DFT results

Task: estimate the HSE06 result for Mg on Hf's site next to Sn on Hf's site in monoclinic HfO2 [P21/c] (charge -1, spin 1/2, about C1 symmetry, nucleus: O with 2 Hf at 1.97 to 2.06 Å and 1 Mg at 2.01 Å, 2.77 Å from the atom with the most spin) (remark: this charge is never the stable one).
Answer: principal component of A(¹⁷O) with the smallest absolute value -0.73 MHz, intermediate-magnitude principal value of the ¹⁷O hyperfine tensor -0.79 MHz, ¹⁷O A-tensor eigenvalue of largest magnitude -10.9 MHz and core-polarization contribution to the ¹⁷O isotropic hyperfine coupling constant 2.58 MHz

Task: estimate the RPBE on r2SCAN geometries result for Pt(V) in V2N [P-31m] (element-rich limits at μi = μi(pure element) or where a vacancy formation energy reaches zero, other compounds neglected) (remark: not checked against measurements).
Answer: heat of solution of bulk platinum at the V-rich limit 2.98 eV and heat of solution of bulk platinum at the N-rich limit 1.71 eV